DFT results

HSE06 gives the point defect P(Sb) in SnSbTe3 (P21/m) (1 in 8) a N(E) within ~0.4 eV of EF of 0.345 states/eV per atom. r2SCAN predicts that the point defect B(Si) (next to 6 Si) in ordered Ge0.125Si0.875 (R-3m) (1 in 28) has a N(E) within ~0.4 eV of EF of 0.441 states/eV per atom. SG4 gives the point defect Fe(Mo) (next to 4 S and 2 Se) in VMo3S4Se4 (Imm2) (1 in 6) a N(E) within ~0.4 eV of EF of 0.169 states/eV per atom. PBEsol gives Ru substituting for Fe in FeRh2Pt9 (P4/mmm) (1 in 4) (remark: doubtful) a N(E) within ~0.4 eV of EF of 1.380 states/eV per atom, a spin polarisation in the vicinity of the Fermi level of -2.81 %, a total spin moment per cell of 10.71 μ_B and a largest on-site spin moment of 3.259 μ_B.